Crystal  Symmetry  Case  Theory  Remark  Result
Li2CdSiS2Se2  Fmm2  -  DFT (PBEsol)  -  isotropic shear modulus μ (Hill approximation) 16.47 GPa; Young's modulus (Voigt–Reuss–Hill average) 43.62 GPa; νH 0.324; isotropic aggregate VP 4.199 km/s; transverse sound velocity vt of the polycrystalline aggregate 2.141 km/s
CaCu2S3SeSi  Cm, monoclinic  -  MACE-MPA-0 (machine-learned potential)  -  isotropic shear modulus μ (Hill approximation) 20.13 GPa; Young's modulus (Voigt–Reuss–Hill average) 54.29 GPa; νH 0.348; isotropic aggregate VP 4.829 km/s; transverse sound velocity vt of the polycrystalline aggregate 2.330 km/s; ΘD (elastic) 283.9 K
Pt5Rh2Al7  Cmmm  -  PET-OMat-S (machine-learned potential)  -  isotropic shear modulus μ (Hill approximation) 56.47 GPa; Young's modulus (Voigt–Reuss–Hill average) 153.9 GPa; νH 0.363; isotropic aggregate VP 4.812 km/s; transverse sound velocity vt of the polycrystalline aggregate 2.233 km/s; ΘD (elastic) 308.1 K
Al2CuNi5  I4/mmm, tetragonal  -  EAM (force field)  -  isotropic shear modulus μ (Hill approximation) 38.76 GPa; Young's modulus (Voigt–Reuss–Hill average) 102.6 GPa; c11 168.2 GPa; c12 44.12 GPa; c13 82.34 GPa; c33 122.1 GPa
Ba4O12Ru3Ti  R-3m, rhombohedral  -  MACE-MPA-0 (machine-learned potential)  -  isotropic shear modulus μ (Hill approximation) 43.36 GPa; Young's modulus (Voigt–Reuss–Hill average) 114.6 GPa; c11 177.3 GPa; c12 72.22 GPa; c13 66.11 GPa; c33 201.8 GPa
CoCuRuTi  Pmmm, orthorhombic  -  MACE-MPA-0 (machine-learned potential)  doubtful: it relaxed to a cell whose proportions differ from the given one's by over 8%  isotropic shear modulus μ (Hill approximation) 65.29 GPa; Young's modulus (Voigt–Reuss–Hill average) 176.7 GPa; νH 0.353; isotropic aggregate VP 5.753 km/s; transverse sound velocity vt of the polycrystalline aggregate 2.740 km/s; ΘD (elastic) 390.7 K
Ag2Cu4Ir  Imm2, orthorhombic  -  PET-OMAD-S (machine-learned potential)  -  isotropic shear modulus μ (Hill approximation) 45.02 GPa; Young's modulus (Voigt–Reuss–Hill average) 123.4 GPa; νH 0.371; isotropic aggregate VP 4.312 km/s; transverse sound velocity vt of the polycrystalline aggregate 1.955 km/s; ΘD (elastic) 276.7 K
Ca2Fe2N3  C2/m, monoclinic  -  PET-OMat-S (machine-learned potential)  -  isotropic shear modulus μ (Hill approximation) 46.51 GPa; Young's modulus (Voigt–Reuss–Hill average) 119.8 GPa; νH 0.288; isotropic aggregate VP 5.981 km/s; transverse sound velocity vt of the polycrystalline aggregate 3.264 km/s; ΘD (elastic) 464.4 K
Pt2ZnPb2  P-3m1  on the lattice of Pt2ZnGa2  PET-OMat-S (machine-learned potential)  -  isotropic shear modulus μ (Hill approximation) 31.67 GPa; Young's modulus (Voigt–Reuss–Hill average) 91.64 GPa; c11 305.1 GPa; c12 285.6 GPa; c13 240.8 GPa; c33 478.0 GPa
CaFeIrP2  I-4m2, tetragonal  -  MACE-MPA-0 (machine-learned potential)  -  isotropic shear modulus μ (Hill approximation) 59.89 GPa; Young's modulus (Voigt–Reuss–Hill average) 145.7 GPa; c11 227.2 GPa; c12 54.42 GPa; c13 50.41 GPa; c33 87.51 GPa
Ca4HgPb2  R-3m, rhombohedral  -  SevenNet-l3i5 (machine-learned potential)  -  isotropic shear modulus μ (Hill approximation) 11.80 GPa; Young's modulus (Voigt–Reuss–Hill average) 31.34 GPa; c11 47.13 GPa; c12 23.74 GPa; c13 20.54 GPa; c33 48.99 GPa
AuVZr2  P4/mmm, tetragonal  -  MACE-MPA-0 (machine-learned potential)  -  isotropic shear modulus μ (Hill approximation) 30.85 GPa; Young's modulus (Voigt–Reuss–Hill average) 83.39 GPa; c11 154.0 GPa; c12 74.92 GPa; c13 80.00 GPa; c33 94.24 GPa